Simulation summary

Compound  Symmetry  Case  Theory  Remark  Result
monoclinic HgSe2TeZn2  Cm  applied [100]–[010] shear of +0.75%  DFT (PBEsol)  -  ΔE vs. the undeformed cell 0.072 meV atom⁻¹; shear stress σ_s 0.131 GPa
gallium arsenide  -  ε_[001] = +4.5%, uniaxial  SCAN  -  ΔE vs. the undeformed cell 13.22 meV atom⁻¹; uniaxial stress (tension positive) 4.150 GPa
monoclinic Pb5SnTe6  C2/m  (100) in-plane biaxial strain of +1.5%  DFT (PBEsol)  -  ΔE vs. the undeformed cell 2.851 meV atom⁻¹; avg. in-plane stress (+ = tension) 0.909 GPa
cubic lithium nitride  Pm-3m  +2% strain along [001], no Poisson relaxation  PET-MAD-S 1.6 (machine-learned potential)  -  ΔE vs. the undeformed cell 1.970 meV atom⁻¹; uniaxial stress (tension positive) 2.116 GPa
monoclinic F6SrZn2  C2/m  (001) in-plane biaxial strain of +2.4%  DFT (PBEsol)  -  ΔE vs. the undeformed cell 4.325 meV atom⁻¹; avg. in-plane stress (+ = tension) 1.919 GPa
rhombohedral AsIn7N2P4  R3m  -2.25% strain along [11-20], no Poisson relaxation  GFN1-xTB (tight binding)  -  ΔE vs. the undeformed cell 3.661 meV atom⁻¹; uniaxial stress (tension positive) -2.151 GPa
alpha-NaFeO2-type HfN2Sr  R-3m  (0001) in-plane biaxial strain of +1%  DFT-LDA  -  ΔE vs. the undeformed cell 3.437 meV atom⁻¹; avg. in-plane stress (+ = tension) 3.893 GPa
In4Al2NSbAs4  Pm  +1.5% uniaxial strain along [100], other dimensions held  r2SCAN meta-GGA  -  ΔE vs. the undeformed cell 1.957 meV atom⁻¹; uniaxial stress (tension positive) 1.663 GPa
FeAl  Imma  +1% biaxial strain in the (001) plane  PET-OMat-S (machine-learned potential)  -  ΔE vs. the undeformed cell 1.758 meV atom⁻¹; avg. in-plane stress (+ = tension) 2.257 GPa
chalcopyrite-type zinc tin antimonide  -  (001) in-plane biaxial strain of +1.2%  AM05  -  ΔE vs. the undeformed cell 1.680 meV atom⁻¹; avg. in-plane stress (+ = tension) 0.763 GPa
double perovskite Sr2AlTaO6  Fm-3m  -1.2% uniaxial strain along [001]  PET-OMat-S (machine-learned potential)  -  ΔE vs. the undeformed cell 1.306 meV atom⁻¹; uniaxial stress (tension positive) -2.906 GPa
delafossite PdCoO2  R-3m  -0.8% biaxial strain in the (10-10) plane  PET-OMat-S (machine-learned potential)  -  ΔE vs. the undeformed cell 1.929 meV atom⁻¹; avg. in-plane stress (+ = tension) -3.625 GPa
Mg2SO  Cmmm  +5.4% shear strain between [010] and [100]  OFR2  -  ΔE vs. the undeformed cell 2.023 meV atom⁻¹; shear stress σ_s 0.734 GPa
Pb4STe3  C2/m  -0.75% uniaxial strain along [010]  GFN1-xTB (tight binding)  -  ΔE vs. the undeformed cell 0.266 meV atom⁻¹; uniaxial stress (tension positive) -0.412 GPa
rock-salt magnesium selenide  Fm-3m  applied [110]–[001] shear of +1.8%  SCAN+rVV10  -  ΔE vs. the undeformed cell 1.018 meV atom⁻¹; shear stress σ_s 0.892 GPa
HfSn2S5Se  Cm  -4.5% uniaxial strain along [001], other dimensions held  PET-MAD-S 1.6+D3(BJ) (machine-learned potential)  -  ΔE vs. the undeformed cell 10.56 meV atom⁻¹; uniaxial stress (tension positive) -3.488 GPa
Bi3S3O2  I4/mmm  -1.5% uniaxial strain along [100]  r2SCAN+D3(BJ)  -  ΔE vs. the undeformed cell 1.475 meV atom⁻¹; uniaxial stress (tension positive) -1.540 GPa
orthorhombic B2NP  Pmn21  applied [100]–[010] shear of +5.4%  GFN1-xTB (tight binding)  -  ΔE vs. the undeformed cell 15.07 meV atom⁻¹; shear stress σ_s 10.12 GPa
tetragonal Br5Cs2ITh  I4mm  ε_[100] = -0.8%, uniaxial  DFT (PBEsol)  -  ΔE vs. the undeformed cell 0.112 meV atom⁻¹; uniaxial stress (tension positive) -0.115 GPa
GaBP2  R3m  +1% biaxial strain in the (0001) plane  optPBE-vdW  -  ΔE vs. the undeformed cell 2.202 meV atom⁻¹; avg. in-plane stress (+ = tension) 2.161 GPa
Fe3Si  Fm-3m  -3.6% uniaxial strain along [110], other dimensions held  HSE06 hybrid DFT  doubtful: the reference from which the result counts may be unsound  ΔE vs. the undeformed cell -38.50 meV atom⁻¹; uniaxial stress (tension positive) -1.955 GPa
trigonal BiK3O9Ta2  P-3m1  (0001) in-plane biaxial strain of +2.25%  MACE-MPA-0 (machine-learned potential)  -  ΔE vs. the undeformed cell 11.32 meV atom⁻¹; avg. in-plane stress (+ = tension) 5.640 GPa
Hf3Fe2Ni  P4/mmm  +2% uniaxial strain along [100]  MACE-MPA-0 (machine-learned potential)  -  ΔE vs. the undeformed cell 3.493 meV atom⁻¹; uniaxial stress (tension positive) 3.573 GPa
InGa2AlSb4  I-4  +1% uniaxial strain along [110]  DFT (PBEsol)  -  ΔE vs. the undeformed cell 0.677 meV atom⁻¹; uniaxial stress (tension positive) 0.717 GPa